Calculated properties

The band of the bend of OH bonded to Si (mixed with the Si-O stretch of OH bonded to Si; motion of the slab's own bonds; 5 modes per cell) at the reacting site after the step O-HfCl3* + Me2NNH2 → O-HfCl2(NHNMe2)* + HCl (earlier: HfCl4 binds at O-H and loses Cl as HCl) on hydroxylated α-cristobalite SiO2(101) (single silanols, 4.9 OH/nm²) (1.6 nm² per periodic cell) was studied in r2SCAN+rVV10 (remark: such values missed their lab check in r2SCAN+rVV10; the product may have lower forms), where its harmonic wavenumber (intensity-weighted mean) equals 859 cm-1.
Within a mean-field microkinetic model on rev-vdW-DF2 (worse than guessing on published processes), thermal ALD of MoSi2 on Mo/Si-terminated tetragonal MoSi2(110) from Mo(N(CH3)2)4, then SiH4 (doses: 10 Pa for 2 s then 100 Pa for 10 s, with 5 s purges) (remark: this model missed its lab check; growth from the precursor alone may be false; the model has no sink for the precursor's carbon, so any that stays limits growth; saturation is unsure, as dense layers rebuild the surface; unlimited, CVD-like growth from an endless supply of gas, with solid C favoured; the precursor alone deposits more if its residues can form a compound; not yet steady) is found to have a net Mo growth per cycle (300 °C) of 1.0 atoms/nm² and a net Si growth per cycle (300 °C) of 2.0 atoms/nm².
an O vacancy with added S near the interface of amorphous HfO2 on amorphous In3GaZn2O8 (0.1 Å into the amorphous HfO2 from interface 1) was studied in TASK (remark: one site in one model; shallow levels aren't counted; the defect moves or rebonds away from this site; includes a wider rearrangement of the stack; a more oxidized form may be more stable; its depth differs with its charge), where its stable charge with the Fermi level at the VBM of amorphous In3GaZn2O8 equals 6 e.
a regular Si-Si bond with added H and OH near the interface of Si4O5N2 on Si(001) (a-Si4O5N2 side of interface 2, d = 0.1 Å) was studied in DFT (r2SCAN) (remark: one site in one model; its depth differs with its charge; this method missed its lab check), where its O-H bond length (charge state 0) equals 0.970 Å, its harmonic O-H stretch wavenumber (charge state 0) equals 3560 cm-1, its anharmonic O-H stretch wavenumber (charge state 0) equals 3303 cm-1, its harmonic O-D stretch wavenumber (charge state 0) equals 2592 cm-1 and its anharmonic O-D stretch wavenumber (charge state 0) equals 2456 cm-1.
Within CCSD(T) with measured sublimation enthalpies and rev-vdW-DF2's formation energy of the solid, the reaction TiCpCl3(g) + 1/2 Si2Cl6(g) + 7/2 H2(g) → TiSi(s) + CpH(g) + 6 HCl(g) is found to have a reaction enthalpy at 298 K of 5.05 eV.
Within r2SCAN+rVV10 on rescaled r2SCAN geometries, sulfur trapped by the titanium vacancy in titanium disilicide in Cmcm (vacancy creation plus S insertion beside 8 Si, H2S dissociating to supply S and give off H2, removed Ti at the pure element's chemical potential) (remark: not checked against measurements) is found to have a solution energy (without zero-point energy) of 4.84 eV and a solution energy (with zero-point energy from r2SCAN) of 4.75 eV.
An O vacancy with one H 3.1 Å away (charge 0; as H on metal; the missing O was bonded to 2 In and 2 Ga; the metals nearest to the vacant site are Zn at 2.2 Å, In at 2.2 Å, In at 2.3 Å, In at 2.5 Å and Ga at 3.6 Å) in amorphous In-Ga-Zn oxide (In:Ga:Zn = 3:2:1) was studied in LAK on r2SCAN geometries (remark: not checked against measurements; a learned potential made the glass; it may ionize in a larger cell; this form is never the stable one in HSE06), where its standard deviation of the whole ESR pattern from In, Ga and H hyperfine splittings equals 353.7 mT, its standard deviation of the whole ESR pattern from In, Ga and H hyperfine splittings (without the nucleus that adds most) equals 46.0 mT and its participation ratio of the spin (as a share of a cell of about 170 atoms) equals 0.058.
Within ωB97M-V//r2SCAN+rVV10, pyridine adsorbed on hydroxylated monoclinic ZrO2(001), with 7.5 bridging OH per nm² (non-dissociative adsorption, θ = 0.93 nm⁻²) (remark: not checked against measurements) is found to have an adsorption energy (negative if bound) of -1.10 eV.
The palladium interstitial in luzonite-type Ga0.75Al0.25As (ordered alloy) was studied in r2SCAN with HSE06 band edges (remark: a lower state may be missing; less sure for a partly filled d or f shell; a charge may not be stable), where its transition level above valence band (+1/0) equals 0.10 eV and its transition level below conduction band (+1/0) equals 1.57 eV.
Within LAK on r2SCAN geometries, an O atom (bonded to 4 In at 2.12 to 2.26 Å) in amorphous In-Ga oxide (In:Ga = 2:1) (defect-free, quenched sample 7) (remark: such values missed their lab check; a learned potential made the glass) is found to have a quadrupole coupling C_Q of ¹⁷O of 4.54 MHz.
a PtSSe/GaS van der Waals bilayer in AbbA CaB stacking, upper PtSSe layer with Se facing GaS, S facing vacuum and Pt in between (anion positions in capital letters, lowest plane first, strained to remove the lattice mismatch) was studied in optB86b-vdW (remark: not checked against measurements; sensitive to the choice of valence shells), where its energy relative to AbbA BcA stacking equals -6.60 meV per unit cell and its interlayer spacing between the facing atomic planes equals 3.097 Å.
Within r2SCAN+rVV10, one He atom in a-Hf2Si2O5N2 (at one cell's bottleneck, in a ring of 2 Hf, 6 Si, 1 N and 7 O atoms, centred 1.97 Å from the nearest atom of the undisturbed glass, closest contact He to O 2.19 Å, at the transition state) (remark: a learned potential made the glass) is found to have a Bader charge of He of -0.03 e, a largest displacement of an atom of the glass of 0.25 Å and a strain energy of the glass of 0.14 eV.
Within DFT (r2SCAN), an O atom (bonded to 3 Ga; 2.75 Å from the defect) at an O vacancy (charge +2; the missing O was bonded to 3 Ga; nearest metals Ga at 1.6 Å, Ga at 2.2 Å, Ga at 2.6 Å, Ga at 3.3 Å and Ga at 3.4 Å) in amorphous Ga-Zn-O with Ga:Zn = 5:1 (remark: such values missed their lab check; a learned potential made the glass; includes a lasting rearrangement of the glass) is found to have a quadrupole coupling C_Q of ¹⁷O of 4.58 MHz and a field-gradient asymmetry η of 0.38.
Within PBEsol ΔSCF on r2SCAN geometries, Cl on C's site next to Sc on Si's site in 4H-SiC in P63mc (4H polytype, charge +2, on the C site with 4 Si at 1.89 Å and the Si site with 4 C at 1.88 to 1.89 Å, atom: Sc with 4 C at 2.06 to 2.33 Å, 1 Cl at 2.49 Å and 3 Si at 2.66 to 2.67 Å, part of the defect) (remark: such values missed their lab check, which had only other elements) is found to have a core-level Sc 2p binding-energy shift (relative to Sc on Si's site at charge -1) of 0.99 eV.
Within PBE0-D3(BJ)/SMD//B3LYP-D4, the Ga-O bond-breaking reaction in wet etching of Ga silicate by aqueous H3PO4 (cluster model Ga(OH)2(H2O)-OSi(OH)3) (with 3 extra explicit water molecules and 1 M etchant, route where the new group first attaches to the metal) (remark: this method missed its lab check; in ωB97M-V/SMD it lies below a neighboring minimum, so is no barrier from that side; includes the metal's uptake of water; the metal may hold too few waters; forms with a further bridge, which can be much lower, were left out) is found to have a Gibbs energy of the first transition state relative to the separated reactants (Ga-O forms and H transfer, 25 °C) of -11.0 kJ/mol and a Gibbs energy of the third transition state relative to the separated reactants (H transfer, 25 °C) of -31.0 kJ/mol.
The ligand transfer F* + HCOOH → HCOO* + HF, which hands HCOO to a top Zn atom (originally bonded to 5 F) on ZnF2(110) surface (1.65 nm² slab cell) was studied in RPBE//r2SCAN+rVV10 (remark: r2SCAN+rVV10 missed its lab check on barriers; the product has a lower form), where its overall barrier (largest rise from any state to a later one, desorption included) equals 1.15 eV.